Formula & Symmetry & Method & Remark & Result \\
\hline
GaAgCs2Cl6 & Fm-3m & HSE06 & - & calculated least direct gap 2.30 eV; calculated band gap with spin-orbit coupling 2.28 eV \\
K2Cd3SnP4 & Cm & HSE06 & - & calculated least direct gap 0.14 eV; calculated band gap with spin-orbit coupling 0.14 eV; calculated least direct gap with spin-orbit coupling 0.14 eV \\
MgCd4Te5 & I-4m2 & GW (G₀W₀@r²SCAN) & - & calculated least direct gap 2.13 eV; quasiparticle weight at valence top 0.78; quasiparticle weight at conduction bottom 0.80; calculated band gap with spin-orbit coupling 1.87 eV; calculated least direct gap with spin-orbit coupling 1.87 eV \\
β-lithium boron nitride & - & HSE06 & - & calculated least direct gap 4.81 eV; calculated band gap with spin-orbit coupling 4.70 eV \\
Pb2UO2(TeO3)3 & P21/c & HSE06 & - & calculated least direct gap 3.43 eV; calculated band gap with spin-orbit coupling 3.23 eV \\
ZrCu2TeSeS & C2/m & r²SCAN & - & calculated least direct gap 0.56 eV; calculated band gap with spin-orbit coupling 0.29 eV \\
C14H15N3O4 & P-1 & r²SCAN+rVV10 & - & calculated least direct gap 1.96 eV \\
NpNaK2Br8 & P2/m & HSE06 & - & calculated least direct gap 2.10 eV \\
GdPrH2Br4 & P-6m2 & HSE06 & 4f levels left out & calculated least direct gap 4.57 eV \\
V3SnBr8 & R-3m & HSE06 & - & calculated least direct gap 3.25 eV; calculated band gap with spin-orbit coupling 3.20 eV \\
CuIn2PSe2 & I-4m2 & HSE06 & - & calculated least direct gap 0.82 eV; calculated band gap with spin-orbit coupling 0.76 eV; calculated least direct gap with spin-orbit coupling 0.76 eV \\
CuNa2O2 & Immm & HSE06 & - & calculated least direct gap 2.40 eV \\